{"compound": "CoPtAl₂", "space_group": "#1", "method": "r2SCAN", "near-Fermi-level density of states (DOS, window half-width ≈ 0.4 eV) [states/eV per atom]": 0.348, "spin polarization around the Fermi energy [%]": -28.03, "maximum local spin moment [μ_B]": 1.260}
{"compound": "CrFe₃", "space_group": "#194", "method": "r²SCAN+SOC", "remark": "doubtful", "magnetization M [Bohr magnetons per atom]": 0.96}
{"compound": "CrNbCN", "space_group": "#123", "system": "(001) biaxial strain, ε = +2.4%", "method": "SevenNet-l3i5 (machine-learned potential)", "strain energy Es [meV/atom]": 22.82, "half-trace of the in-plane stress tensor (compression negative) [GPa]": 14.28}
{"compound": "Ag5Al7", "space_group": "Amm2", "method": "EAM (force field)", "remark": "doubtful: it relaxed to a cell whose proportions differ from the given one's by over 8%", "atomic volume [Å³/atom]": 16.7}
{"compound": "La₂CoAg", "space_group": "#166", "method": "PET-OMat-S (machine-learned potential)", "Hill shear modulus [GPa]": 14.71, "Young's modulus (Voigt–Reuss–Hill average) [GPa]": 39.36, "total energy with respect to the P21/m structure [meV/atom]": 73.86, "Poisson's ratio from the Hill-averaged bulk and shear moduli": 0.338, "longitudinal wave speed cL in a polycrystal [km s⁻¹]": 2.991, "polycrystalline shear wave velocity [km s⁻¹]": 1.479}
{"compound": "Fe₉Al₈In₄", "space_group": "#1", "method": "PBEsol", "magnetization M [Bohr magnetons per atom]": 0.75}
{"compound": "CI₂Se₄", "space_group": "#33", "system": "pressurized to 2 GPa", "method": "HSE06+D3", "atomic volume [Å³/atom]": 27.2}
{"compound": "Co₂NiIr₂Al₅", "space_group": "#1", "system": "Cm ordering", "method": "HSE06", "near-Fermi-level density of states (DOS, window half-width ≈ 0.4 eV) [states/eV per atom]": 0.225, "spin polarization around the Fermi energy [%]": 20.15, "maximum local spin moment [μ_B]": 1.425}
{"compound": "TiGeO₄", "space_group": "#119", "method": "HSE06", "remark": "doubtful: it includes the strain energy of another functional's geometry", "ΔHf [eV atom⁻¹]": -2.45}
{"compound": "SrBiSbB₂O₇", "space_group": "#146", "method": "HSE06", "atomic volume [Å³/atom]": 13.4}
{"compound": "ZrV₂SeS₅", "space_group": "#8", "method": "OFR2", "magnetization M [Bohr magnetons per atom]": 0.23}
{"compound": "Mg3HgSSe3", "space_group": "Pm", "method": "r2SCAN", "atomic volume [Å³/atom]": 26.1}
{"compound": "Mg₂CrN₃", "space_group": "#15", "system": "fixed Mg₂WN₃ cell", "method": "HSE06", "calculated bandgap [eV]": 1.13}
{"compound": "HfMnIrSn", "space_group": "F-43m", "method": "optB88-vdW+SOC", "remark": "doubtful: the gap is so narrow that the bands may be inverted", "effective mass of electrons [m0]": 1.46}
{"compound": "InSe", "system": "freestanding sheet, +0.8% uniaxial strain along the shortest lattice vector", "method": "PBE0@PBE", "VBM depth below vacuum [eV]": 6.72}
{"compound": "YTiPt₆", "space_group": "#123", "method": "HSE06", "minimum optical phonon frequency ω_min at the Γ point (imaginary modes negative) [cm^-1]": 84.36}